AlFe6Ge in P4/mmm, #123, transition: Curie by r²SCAN linear response, Monte Carlo => Curie temperature from linear response 1289 K
CoNiLa2O6 in P2_1/c, #14, transition: Curie by r²SCAN+U linear response, Monte Carlo => Curie temperature from linear response 417 K